First-principles data

The reaction MoOCl4 → MoOCl3* + Cl* on OH-terminated amorphous HfO2 (6.7 OH nm⁻²) (1.19 nm² cell) was studied in r2SCAN+rVV10 (remark: this method missed its lab check on barriers; a lower path may exist; a proton moves first, over the path's highest saddle; one patch of a glass that a learned potential made; other bonds change too), where its transition-state energy (relative to the separated reactants, after a proton's move) equals -1.75 eV.
The reaction Si-H* + Ru(tmm)(CO)3 → Si-Ru(CO)3(tmm·H)* (Ru(tmm)(CO)3 = tricarbonyl(trimethylenemethane)ruthenium) at a full inhibitor layer of (dimethylamino)trimethylsilane (bound by SiMe3(NMe2) + H* → SiC3H9* + C2H7N; 3.4 per nm²) on Si(100)-2×1 fully covered by H–Si–Si–OH dimers with the same orientation along the row (1.18 nm² cell) was studied in rev-vdW-DF2//r2SCAN+rVV10 (remark: not checked against measurements; a surface atom is drawn up, over an unknown barrier; an electron may have moved between the precursor and the surface; from a constrained structure, not a true saddle; its electronic state is in doubt; other bonds change too), where its ETS − E(separated reactants) equals 5.64 eV, its surface reaction barrier starting from the adsorbed state equals 5.98 eV and its shift of the transition-state energy by the inhibitor, inhibited less uninhibited surface, each at its best site equals 4.53 eV.
Within transition-state theory on r2SCAN+rVV10, HfCl4 adsorbed on a full inhibitor layer of octylphosphonic acid (bound by OctPO3H2 + OH* → PC8H18O3* + H2O; 4.1 per nm²), less one molecule per cell, on OH-terminated amorphous SiO2 (4.1 OH nm⁻²) (1.45 nm² cell, gas at 10 Pa) (remark: not checked against measurements; it binds more strongly between the inhibitors; one patch of a glass that a learned potential made; rates may be too high at low temperature; the reference layer relaxed to a lower form; the slab has a lower form; with estimated vibrations) is found to have a log10 θ_mol,eq (fractional, non-reactive) at 250 °C of -7.1.
The reaction [C6H5O3P]H* + MoCl5 → [C6H5O3P]MoCl4* + HCl at a full inhibitor layer of phenylphosphonic acid (bound by PhPO3H2 + OH* → PC6H6O3* + H2O; 3.6 per nm²), less one molecule per cell, on OH-terminated amorphous Al2O3 (7.2 OH nm⁻²) (1.11 nm² cell) was studied in optB88-vdW//r2SCAN+rVV10 (remark: not checked against measurements; one patch of a glass that a learned potential made; the reference layer relaxed to a lower form; the slab has a lower form), where its reaction energy from the separated reactants to the separated products equals -0.19 eV.